| Compound | Space group | System | Method | Remark | Result |
|---|---|---|---|---|---|
| BaPb2Te3 | P-3m1 | - | evGW0@PBEsol | - | strong-absorption onset (α = 10 μm⁻¹) 2.291 eV; optical reflectance for 589 nm light 40.66 %; refractive index at 589 nm 4.517; extinction coefficient at 589 nm 0.115; refractive index at 193 nm 0.994; extinction coefficient at 193 nm 1.163 |
| LiRhSe2 | P-3m1 | - | hybrid DFT (HSE06) | - | calculated electronic band gap 1.40 eV |
| NaIBr6 | P-1 | - | RS-DDH | - | calculated minimum direct energy gap 2.808 eV |
| Hg2Be5S7 | I-4m2 | - | DFT (r2SCAN) | - | directional harmonic mean hole mass ⟨1/mh*⟩⁻¹ 0.652 m_0 |
| GaBPAs | R3m | +2.4% (0001) biaxial strain, out-of-plane dimension fixed | BEEF-vdW | without LO-TO splitting | highest-frequency Γ mode without LO–TO splitting 683 cm^-1 |
| BaMg2Si2O7 | C2/c | +4.5% (001) biaxial strain, out-of-plane dimension fixed | DFT (LDA) | - | calculated electronic band gap 4.01 eV |
| CsHgAlP2 | C2/m | - | SCAN | doubtful | directional harmonic mean hole mass ⟨1/mh*⟩⁻¹ 0.456 m_0 |
| TiTaO4 | P2/c | - | SevenNet-0 (machine-learned potential) | - | ΔE vs. P21/c order -6.060 meV/atom |